the reaction CH3C(C)CC(CH)CH2* + O* → CH2C(C)CC(CH)CH2* + OH* on Ru(10-15)
functional: optB88-vdW//rev-vdW-DF2
remark: not checked against measurements
ΔE of reaction with adsorbates at infinite separation: -0.04 eV

the reaction Mo(PhEt)2* + O* → Mo(cyclo[C(CHCH3)CHCHCHCHCH])(PhEt)* + OH* on Mo(111), PhEt: ethylbenzene
functional: rev-vdW-DF2
remark: this method puts whole depositions too far uphill
ΔE of reaction with adsorbates at infinite separation: -3.26 eV